First-principles data

r2SCAN gives CsMn(SCN)3 (#14) an elastic constant (C11) of 35.6 GPa, an elastic constant (C12) of 7.7 GPa, an elastic constant (C13) of 7.9 GPa, an elastic constant (C22) of 17.2 GPa, an elastic constant (C23) of 7.6 GPa and an elastic constant (C33) of 28.6 GPa. r²SCAN+U predicts that CuSO4·3H2O (#9) has a net moment of 0.07 μB per atom. r2SCAN predicts that Sr2AmVO6 (Fm-3m) has a magnetisation of 0.51 T and a spin polarisation at Fermi level of 100 %. r2SCAN gives ZrCuIn (#186) an energy of formation of -0.32 eV per atom. r2SCAN predicts that Ba4PdPt3 (#25) has a mean Bader basin volume (Ba) of 27.6 Å³, a mean Bader basin volume (Pd) of 30.3 Å³ and a mean Bader basin volume (Pt) of 32.6 Å³. r2SCAN gives Pd12SnSb3 (#123) a unscreened plasma energy of free electrons of 3.88 eV, a least unscreened plasma energy over polarisations of 3.48 eV, a lowest plasmon of 13.93 eV, a plasmonic quality −ε1/ε2 at 633 nm of 0.21, a sunlight absorbed by an opaque piece of 38 % and a daylight through a 10 nm film of 17 %. r²SCAN+U predicts that Mn3NpO6F2 (C2/m) has a field gradient Vzz (F) of -7.11 ×10²¹ V/m² and a field gradient's asymmetry (F) of 0.62. r²SCAN + SOC gives SrCr3Ti4O12 (#204) an orbital moments (spins along a, Cr) of -0.021 μB. r²SCAN+rVV10 predicts that Y5SnS5 (C2/m) has a nearest neighbours (Y–S) of 2.73 Å and a nearest neighbours (Y–Sn) of 2.83 Å. r²SCAN+U predicts that CsGaUBr6 (#163) has an electron density of states mass of 17 m_e, an effective density of conduction states at 300 K of 1.7e+21 per cm³, a distance to the next conduction band of its spin of 0.00 eV, a distance to the conduction bottom of the other spin of 0.98 eV, a hole mass of 4.8 m_e and a hole density of states mass of 3.3 m_e. r2SCAN gives Mg6PtAu5 (#71) a plasma frequency of 7.77 eV, a rms Fermi velocity of 12.1 ×10⁵ m/s, a resistivity times mean free path of 10.3 ×10⁻¹⁶ Ω m², a lowest plasma frequency of 7.57 eV, a highest plasma frequency of 7.95 eV and a resistivity times mean free path along best axis of 9.82 ×10⁻¹⁶ Ω m². r2SCAN predicts that Y3Ag2Ga3 (#63) has a width of hyperbolic range of 0.00 eV and a mean interband ε2 from 800 to 2500 nm of 39. r2SCAN gives LiLaGe (#189) a sunlight absorbed by an opaque piece of 52 %, a daylight through a 10 nm film of 19 %, a width of hyperbolic range of 0.00 eV and a mean interband ε2 from 800 to 2500 nm of 11. r²SCAN+rVV10 gives C3H11Br3InNSi (P21/c) a calculated least direct gap of 3.92 eV. r2SCAN predicts that AuScSnSeS2 (Cmcm) has a bulk over shear modulus of 2.16, a longitudinal sound speed of 3.71 km/s, a transverse sound speed of 1.99 km/s, a mean sound speed of 2.22 km/s, a Debye temperature of 231 K and a minimum lattice thermal conductivity of 0.52 W/(m K). r²SCAN+rVV10 gives PdRh2Te6 (#12) an energy of formation of -0.41 eV per atom. r2SCAN gives ordered Hf0.75Ti0.25Fe (#123) a states at the Fermi level per eV per atom of its element (Hf 5d) of 0.14, a states at the Fermi level per eV per atom of its element (Ti 3d) of 0.22 and a states at the Fermi level per eV per atom of its element (Fe 3d) of 0.19. r2SCAN predicts that Au4Ga2Bi3 (C2/m) has a colour CIELAB (L*) of 89, a colour CIELAB (a*) of 0.00, a colour CIELAB (b*) of 0.00 and a colour CIELAB (C*) of 1. r²SCAN+U predicts that Sr2MnNbO6 (#15) has a nearest neighbours (Nb–O) of 1.91 Å, a nearest neighbours (Mn–O) of 1.94 Å and a nearest neighbours (Sr–O) of 2.56 Å. r²SCAN+U predicts that BaMnIrO6 (#149) has a nearest neighbours (Mn–O) of 1.90 Å, a nearest neighbours (Ir–O) of 1.93 Å and a nearest neighbours (Ba–O) of 2.67 Å. r2SCAN gives MgRu2Ga2 (P4/mbm) a quadrupole coupling size (Ru) of 22.5 MHz, a highest NQR line (Ru) of 6.19 MHz, a field gradient Vzz (Ga) of 2.00 ×10²¹ V/m², a field gradient's asymmetry (Ga) of 0.09, a quadrupole coupling size (Ga) of 8.29 MHz and a highest NQR line (Ga) of 4.15 MHz. r²SCAN+U gives LiMnInCl6 (#102) a hole mass (along c) of 6.3 m_e. r2SCAN predicts that SrGa2S4 (Cccm) has an elastic constant (C11) of 120 GPa, an elastic constant (C12) of 19.6 GPa, an elastic constant (C13) of 19.3 GPa, an elastic constant (C22) of 61.5 GPa, an elastic constant (C23) of 20.6 GPa and an elastic constant (C33) of 64.3 GPa. r2SCAN predicts that Hf4CN2 (#12) has an elastic constant (C44) of 133 GPa, an elastic constant (C55) of 139 GPa, an elastic constant (C66) of 125 GPa, an elastic constant (C15) of 5.2 GPa, an elastic constant (C25) of -3.1 GPa and an elastic constant (C35) of -5.4 GPa.